DFT results

Formula; Symmetry; System; Theory; Remark; Result
BrGaS; Pmmn; -; SevenNet-0+D3(BJ) (machine-learned potential); -; "G_VRH 16.39 GPa; isotropic Young's modulus in the Voigt–Reuss–Hill (VRH) scheme 40.76 GPa; Poisson's ratio (Hill) 0.243"
Fe5Co2Pd2Ni; Amm2; -; EAM (force field); doubtful: it relaxed to a cell whose proportions differ from the given one's by over 8%; "G_VRH 55.13 GPa; isotropic Young's modulus in the Voigt–Reuss–Hill (VRH) scheme 149.3 GPa; Poisson's ratio (Hill) 0.354; vL (polycrystal) 5.163 km/s; aggregate shear-wave velocity VS 2.454 km/s; elastic Debye temperature θD 357.7 K"
N2OTiZr2; I4/mmm; -; SevenNet-l3i5 (machine-learned potential); -; "G_VRH 84.71 GPa; isotropic Young's modulus in the Voigt–Reuss–Hill (VRH) scheme 228.2 GPa; c11 315.2 GPa; c12 199.0 GPa; c13 177.8 GPa; c33 547.8 GPa"
Ba3GeO4; Pm-3m; -; MACE-MPA-0 (machine-learned potential); -; "G_VRH 35.51 GPa; isotropic Young's modulus in the Voigt–Reuss–Hill (VRH) scheme 91.77 GPa; c11 128.3 GPa; c12 46.30 GPa; c44 32.26 GPa"
GaInP2; P3m1; at the lattice parameters of InGaAs2; DFT (PBE); doubtful; "G_VRH 31.07 GPa; isotropic Young's modulus in the Voigt–Reuss–Hill (VRH) scheme 71.01 GPa; c11 75.28 GPa; c12 16.99 GPa; c13 5.43 GPa; c33 92.07 GPa"
SnSi11; R3; on the lattice of GeSi11; GFN1-xTB (tight binding); -; "G_VRH 42.22 GPa; isotropic Young's modulus in the Voigt–Reuss–Hill (VRH) scheme 109.9 GPa; c11 156.1 GPa; c12 64.35 GPa; c13 53.28 GPa"
Cd5MgS3Se3; P3m1; -; MACE-MPA-0 (machine-learned potential); -; "G_VRH 14.20 GPa; isotropic Young's modulus in the Voigt–Reuss–Hill (VRH) scheme 38.55 GPa; c11 69.89 GPa; c12 35.78 GPa; c13 30.00 GPa; c33 74.64 GPa"
zincblende GeSn; -; -; DFT (PBE); -; "G_VRH 29.11 GPa; isotropic Young's modulus in the Voigt–Reuss–Hill (VRH) scheme 71.54 GPa; c11 72.14 GPa; c12 29.81 GPa; c44 36.05 GPa"
CNb2Si; P4/mmm; -; PET-OMAD-S (machine-learned potential); -; "G_VRH 89.53 GPa; isotropic Young's modulus in the Voigt–Reuss–Hill (VRH) scheme 234.7 GPa; c11 330.7 GPa; c12 197.6 GPa; c13 94.89 GPa; c33 424.2 GPa"
GeSSe; P3m1; -; r²SCAN+rVV10; -; "G_VRH 24.36 GPa; isotropic Young's modulus in the Voigt–Reuss–Hill (VRH) scheme 60.60 GPa; c11 150.1 GPa; c12 43.43 GPa; c13 11.15 GPa"
Au2Gd; P6/mmm; under 3 GPa pressure; MACE-MPA-0 (machine-learned potential); -; "G_VRH 24.68 GPa; isotropic Young's modulus in the Voigt–Reuss–Hill (VRH) scheme 68.10 GPa; c11 173.6 GPa; c12 135.8 GPa; c13 68.62 GPa; c33 82.32 GPa"
Cd3PSb; Pmm2; -; PET-MAD-S 1.6 (machine-learned potential); -; "G_VRH 16.44 GPa; isotropic Young's modulus in the Voigt–Reuss–Hill (VRH) scheme 44.04 GPa"
Hf2Mo3N5; R-3m; -; PET-OMAD-S (machine-learned potential); -; "G_VRH 54.40 GPa; isotropic Young's modulus in the Voigt–Reuss–Hill (VRH) scheme 153.5 GPa; c11 374.8 GPa; c12 275.1 GPa; c13 222.2 GPa; c33 388.9 GPa"
Pt2Sb3; P63/mmc; -; PET-OMAD-S (machine-learned potential); -; "G_VRH 21.78 GPa; isotropic Young's modulus in the Voigt–Reuss–Hill (VRH) scheme 61.48 GPa; c11 152.4 GPa; c12 112.1 GPa; c13 86.29 GPa; c33 162.5 GPa"
Cd2SeTe; P4/mmm; at 1.5 GPa; PET-OMat-S (machine-learned potential); -; "G_VRH 26.36 GPa; isotropic Young's modulus in the Voigt–Reuss–Hill (VRH) scheme 68.69 GPa; c11 91.42 GPa; c12 48.02 GPa; c13 33.46 GPa; c33 110.0 GPa"
IrTa2; I4/mcm; -; PET-OMat-S (machine-learned potential); -; "G_VRH 70.34 GPa; isotropic Young's modulus in the Voigt–Reuss–Hill (VRH) scheme 191.8 GPa; c11 329.9 GPa; c12 228.6 GPa; c13 137.7 GPa; c33 440.0 GPa"